Computed values

[r2SCAN+D3(BJ)] trigonal In4Ga4SSe7 in P3m1, trigonal, -0.75% biaxial strain in the (0001) plane: effective mass of electrons = 0.17 mₑ
[r2SCAN+D3(BJ)] LiSe2NbO7 in Cmcm (remark: doubtful): effective mass of electrons = 1.44 mₑ
[vdW-DF-cx] h-BN in P63/mmc: effective mass of electrons = 0.46 mₑ
[r2SCAN] BaCaHf2O6 in Pm: effective mass of electrons = 0.58 mₑ
[r2SCAN] monoclinic MgGeO3 in Cm, monoclinic, +1% uniaxial strain along [100]: effective mass of electrons = 0.30 mₑ
[rSCAN] tetragonal Sr2AlNbO6 in P4/mmm, tetragonal, -3% biaxial strain in the (100) plane (remark: doubtful): effective mass of electrons = 0.42 mₑ
[r2SCAN] orthorhombic MgCdZn2O4 in Pmm2, orthorhombic, -3% biaxial strain in the (100) plane: effective mass of electrons = 0.22 mₑ
[PBEsol] hexagonal diamond (C): effective mass of electrons = 0.37 mₑ [expt.: C (diamond, Fd-3m): electron mass = 0.386 m_e (single crystal, conductivity, time-resolved cyclotron resonance)]